First-principles data

rev-vdW-DF2//r²SCAN+rVV10 predicts that (cyclopentadienyl)trimethoxohafnium adsorbed on a full inhibitor layer of butanethiol (bound by BuSH + OH* → C4H9S* + H2O; 3.3 per nm²), less one molecule per cell, on amorphous HfO₂ with 6.7 OH/nm² (A = 1.19 nm² per cell) (remark: not checked against measurements; one patch of a glass that a learned potential made) has a molecular adsorption energy, E(surface + molecule) − E(surface) − E(molecule) of -1.25 eV.
r²SCAN+rVV10 predicts that tricarbonyl(trimethylenemethane)ruthenium adsorbed on a full inhibitor layer of pinacolborane (bound by HBpin + H* → BC6H12O2* + H2; 1.7 per nm²), less one molecule per cell, on amorphous Si3N4 with 4.3 NH2 and 4.3 NH per nm² (1.16 nm² cell) (remark: one patch of a glass that a learned potential made; the slab has a lower form) has a closest C···H contact, C of the molecule to H of the surface of 2.33 Å, a precursor Ru height above the top non-hydrogen atom of the undisturbed layer of -1.3 Å and an adsorbate net charge from Bader analysis of -0.01 e.
rev-vdW-DF2//r²SCAN+rVV10 gives the reaction Ru(acac)2(CO)2 → Ru(acac)2(CO)* + CO* (Ru(acac)2(CO)2 = bis(acetylacetonato)dicarbonylruthenium) at a full inhibitor layer of bis(dimethylamino)dimethylsilane (bound by SiMe2(NMe2)2 → SiC6H17N2* + ½ H2; 1.9 per nm²) on bare Ru(0001) (1.57 nm² cell) (remark: not checked against measurements; from a constrained structure, not a true saddle; the inhibitors move aside, over an unknown barrier; the top may be a constrained point on the way into the layer; the top may be too high) a transition-state energy relative to the separated reactants of 1.43 eV and a ΔETS, inhibited minus uninhibited surface, each at its best site of 4.42 eV.
HSE06-D3(BJ)//r²SCAN+rVV10 predicts that the reaction O-H* + Ru(tmm)(CO)3 → O-Ru(CO)3(tmm·H)* (Ru(tmm)(CO)3 = tricarbonyl(trimethylenemethane)ruthenium) at a full inhibitor layer of (3-aminopropyl)triethoxysilane (bound by APTES + H* → SiC7H18NO2* + C2H6O; 0.7 per nm²) on amorphous SiO₂ with a methylated surface, used as a model of SiOCH, having 2.8 Si-CH₃ and 1.4 OH per square nanometer (A = 1.45 nm² per cell) (remark: not checked against measurements; one patch of a glass that a learned potential made; the slab may have a lower form) has a transition-state energy relative to the separated reactants of 0.98 eV, an activation barrier from the adsorbed state of 1.71 eV, a ΔETS, inhibited minus uninhibited surface, each at its best site of 0.55 eV and an E(adsorbed products) − E(separated reactants) of -0.05 eV.
optB88-vdW//r²SCAN+rVV10 gives the reaction AlHMe2 → C2H6Al* + H* (by C-H scission, on the surface's metal atoms; AlHMe2 = hydridodimethylaluminium) at a full inhibitor layer of butanethiol (bound by BuSH → C4H9S* + ½ H2; 5.6 per nm²), less one molecule per cell, on bare (100) face of TiN (A = 1.78 nm² per cell) (remark: not checked against measurements; other bonds change too; the inhibitors move aside, over an unknown barrier; the reference layer relaxed to a lower form) an E(adsorbed products) − E(separated reactants) of -0.01 eV.
transition-state theory on r²SCAN+rVV10 predicts that tetrakis(tert-butoxo)hafnium adsorbed on a full inhibitor layer of butanethiol (bound by BuSH → C4H9S* + ½ H2; 6.1 per nm²) on bare W(110) (1.48 nm² cell, gas at 10 Pa) (remark: not checked against measurements; with estimated vibrations) has a lg θeq for molecular adsorption at 250 °C, with no reactions considered of -12.0.
transition-state theory on optB88-vdW//r²SCAN+rVV10 predicts that tricarbonyl(trimethylenemethane)ruthenium adsorbed on a full inhibitor layer of thiophene (bound by thiophene → C4H3S* + ½ H2; 4.7 per nm²), less one molecule per cell, on pristine Cu(111) (1.48 nm² supercell, gas pressure 10 Pa) (remark: not checked against measurements; the inhibitors move aside, over an unknown barrier; with estimated vibrations) has a lg θeq for molecular adsorption at 250 °C, with no reactions considered of -5.9.
rev-vdW-DF2//r²SCAN+rVV10 gives the reaction O-H* + Hf(MeCp)2Me(OMe) → O-Hf(MeCp)2(OMe)* + CH4 (Hf(MeCp)2Me(OMe) = methoxo(methyl)bis(methylcyclopentadienyl)hafnium) on 4H-SiC(0001) with 1 ML of OH (one atop each surface Si) (A = 0.98 nm² per cell) (remark: not checked against measurements; on the hexagonally stacked one of this polytype's two terraces) an E(adsorbed products) − E(separated reactants) of -1.03 eV, an E(separated products) − E(separated reactants) of -0.85 eV, a ΔE_rxn (separated reactants → separated products, surface annealed) of -1.38 eV and a by-product desorption energy of 0.18 eV.